{"compound": "BaMgHF3", "space_group": "#63", "method": "r2SCAN", "E_hull [meV/atom]": 23, "cohesive energy of the solid [eV per atom]": 4.57, "mass density [g/cm³]": 4.30}
{"compound": "Sr2Ag4SbAs3", "space_group": "#115", "method": "HSE06", "calculated band-gap energy [eV]": 0.00}
{"compound": "YCuSe2", "space_group": "#113", "method": "r2SCAN shifted to the HSE06 gap", "calculated optical absorption onset relative to E_g [eV]": 0.21, "direct absorption onset at α = 10 μm⁻¹ [eV]": 2.84, "absorption coefficient at 589 nm from direct transitions [per μm]": 0.00, "ideal solar cell efficiency η (thickness L = 0.5 μm, direct absorption) [%]": 15.6}
{"compound": "SrMo6S8", "space_group": "#148", "method": "r2SCAN", "ρλ along the worst axis [×10⁻¹⁶ Ω m²]": 95.4, "current spin polarization [%]": -17}
{"compound": "Y4COS2", "space_group": "#10", "method": "r2SCAN", "shortest Y–C bond length [Å]": 2.46, "shortest Y–O bond length [Å]": 2.51, "shortest Y–S bond length [Å]": 2.75}
{"compound": "NiPdCuGa", "space_group": "#119", "method": "r2SCAN", "unscreened Drude plasma frequency ħω_p [eV]": 6.63, "minimum unscreened ħω_p over polarizations [eV]": 5.64, "ħω of the lowest plasmon [eV]": 12.72, "−ε′/ε″ (633 nm)": 0.41, "solar absorptance of an opaque sample [%]": 36, "visible transmittance T_vis at a film thickness of 10 nm [%]": 29}
{"compound": "SrIn2Se4", "space_group": "#97", "method": "r2SCAN with spin–orbit coupling", "r2SCAN gap with SOC [eV]": 2.20}
{"compound": "Th3As4", "space_group": "I-43d", "method": "r2SCAN+rVV10", "shear modulus G [GPa]": 57.5, "Young's modulus E [GPa]": 146, "Poisson ratio": 0.27, "mass density [g/cm³]": 9.47, "bulk modulus B [GPa]": 105, "universal elastic anisotropy index": 0.02}
{"compound": "TmTi2Ga4", "space_group": "I4/mmm", "method": "r2SCAN", "Tm 5d PDOS at E_F (states/eV/Tm atom)": 0.43, "Ti 3d PDOS at E_F (states/eV/Ti atom)": 1.06, "Ga 4s PDOS at E_F (states/eV/Ga atom)": 0.017, "Ga 4p PDOS at E_F (states/eV/Ga atom)": 0.19}
{"compound": "Rb3Bi2SbTe6", "space_group": "C2/m", "method": "r2SCAN shifted to the HSE06 gap with spin–orbit coupling", "refractive index extrapolated to infinite wavelength": 3.59, "high-frequency dielectric constant ε_∞": 12.9, "n(589 nm)": 4.12, "optical birefringence (λ → ∞)": 0.659, "refractive-index anisotropy at 589 nm": 0.391, "direct absorption onset at α = 1 μm⁻¹ [eV]": 1.09}
{"compound": "Nb2FePt", "space_group": "#123", "method": "r2SCAN", "cell volume per atom [Å^3/atom]": 15.4}
{"compound": "MgRh6Ga5", "space_group": "#71", "method": "r2SCAN", "ε_2^inter(3 eV)": 13, "ε_2^inter(5 eV)": 5.1}
{"compound": "ZrNbV2Ge2", "space_group": "P4mm", "method": "r2SCAN", "volume dependence of the magnetic moment, ∂ln m/∂ln V": 7.88, "bulk modulus B [GPa]": 156}
{"compound": "C3H10ClN3S", "space_group": "#2", "method": "r2SCAN+rVV10", "average Bader volume of C [Å^3]": 8.9, "average Bader volume of H [Å^3]": 3.9, "average Bader volume of N [Å^3]": 15.3, "average Bader volume of S [Å^3]": 30.0, "average Bader volume of Cl [Å^3]": 32.6}
{"compound": "TiNi3Zn2", "space_group": "#123", "method": "r2SCAN", "ρλ along the worst axis [×10⁻¹⁶ Ω m²]": 12.7, "current spin polarization [%]": 16}
{"compound": "CaPt2In", "space_group": "#194", "method": "r2SCAN", "ε_2^inter(3 eV)": 8.1, "ε_2^inter(5 eV)": 5.1}
{"compound": "C3H4N4O", "space_group": "#14", "method": "r2SCAN+rVV10", "energy separation between the two highest valence bands [eV]": 0.00}
{"compound": "Na2CdGeF8", "space_group": "#65", "method": "r2SCAN", "ΔH_f [eV per atom]": -2.76}
{"compound": "Mg5VI12", "space_group": "C2/m", "method": "r2SCAN+U+rVV10", "ΔH_f [eV per atom]": -1.15}
{"compound": "U2Ni12P7", "space_group": "#174", "method": "r2SCAN", "U 6d PDOS at E_F (states/eV/U atom)": 0.43, "U 5f PDOS at E_F (states/eV/U atom)": 1.78, "Ni 3d PDOS at E_F (states/eV/Ni atom)": 0.60, "P 3p PDOS at E_F (states/eV/P atom)": 0.29}
{"compound": "Ag3BiSe3", "space_group": "#148", "method": "r2SCAN+rVV10", "mean net atomic charge of Ag from Bader analysis [e]": 0.28, "mean net atomic charge of Bi from Bader analysis [e]": 1.15, "mean net atomic charge of Se from Bader analysis [e]": -0.67}
{"compound": "AgZn6Al2", "space_group": "#12", "method": "r2SCAN", "unscreened Drude plasma frequency ħω_p [eV]": 6.94, "minimum unscreened ħω_p over polarizations [eV]": 6.58, "ħω of the lowest plasmon [eV]": 12.44, "−ε′/ε″ (633 nm)": 0.11, "solar absorptance of an opaque sample [%]": 31, "visible transmittance T_vis at a film thickness of 10 nm [%]": 10}
{"compound": "Gd(OH)2I", "space_group": "#11", "method": "r2SCAN+rVV10 shifted to the HSE06 gap", "n (λ = 589 nm, E nearly ⊥ bc)": 2.03, "real part of the refractive index for E ∥ b at 589 nm": 2.10, "refractive index at 589 nm at 5° to the c axis": 2.12}
{"compound": "FeNiRuAl", "space_group": "F-43m", "system": "99Ru Mössbauer spectrum", "method": "r2SCAN", "isomer shift (IS) at the Ru site relative to Ru metal [mm/s]": -0.23, "Ru quadrupole coupling constant [mm/s]": 0.00}
{"compound": "Na2LiUBr6", "space_group": "P21/c", "method": "r2SCAN+U", "site-projected magnetic moment of U [Bohr magnetons]": 2.78}
{"compound": "Hf4RhPd3", "space_group": "#6", "method": "r2SCAN", "B_0 [GPa]": 157}
{"compound": "Y3CuSi2", "space_group": "#62", "method": "r2SCAN", "electronic DOS at the Fermi energy [per eV per atom]": 0.59}
{"compound": "Hf2Rh2Al", "space_group": "Immm", "method": "r2SCAN", "unscreened Drude plasma frequency ħω_p [eV]": 4.48, "minimum unscreened ħω_p over polarizations [eV]": 2.95, "ħω of the lowest plasmon [eV]": 15.24, "−ε′/ε″ (633 nm)": 0.17, "solar absorptance of an opaque sample [%]": 43, "visible transmittance T_vis at a film thickness of 10 nm [%]": 34}
{"compound": "Sc3Ni6In2", "space_group": "#229", "method": "r2SCAN", "ε_2^inter(0.5 eV)": 106, "ε_2^inter(0.75 eV)": 49, "ε_2^inter(1 eV)": 32, "ε_2^inter(1.25 eV)": 33, "ε_2^inter(1.5 eV)": 48, "ε_2^inter(2 eV)": 22}
{"compound": "MnGaF5", "space_group": "C2/c", "method": "r2SCAN+U", "electron band mass [mₑ]": 0.52}
{"compound": "BaPt4In4", "space_group": "#137", "method": "r2SCAN", "Fermi-level DOS including spin-orbit effects [per eV per atom]": 0.48}
{"compound": "RbLuMnS3", "space_group": "#63", "method": "HSE06", "calculated minimum vertical gap between the valence and conduction bands [eV]": 3.29}